formula; space group; method; mean electron effective mass [electron masses]
PSeCl; C2/m, #12; r2SCAN+rVV10; 0.34
SnF2; P42/mnm; r²SCAN; 0.94
HgRh2S4; Fd-3m, #227; r²SCAN; 0.36
ordered Cd0.5Zn0.5O; I-42d, #122; r²SCAN; 0.11
Si2ON2; Cmc21; r²SCAN; 0.47
C12H18MnO14S2; P-1, #2; r2SCAN+U+rVV10; 3.40
Rb2PrHoO4; P2/m; r²SCAN; 0.63
KPuMo2O8; P-3m1, #164; r²SCAN; 5.90
ZrP2S8; P-4n2, #118; r2SCAN+rVV10; 2.40
CuAlTeS; I212121; r²SCAN; 0.27
ZrCuSiAs-type LaMnAsO; P4/nmm, #129; r²SCAN; 3.90
Fr6BaF8; Fm-3m; r²SCAN; 0.46
CuC2S2O6F6; P-1, #2; r2SCAN+rVV10; 46.00
NaUO2Br2; Amm2; r2SCAN+U; 9.10
CsSrSbCl6; P312, #149; r2SCAN+rVV10; 1.40
Cs3NdAs2O6; P-3m1; r²SCAN; 1.60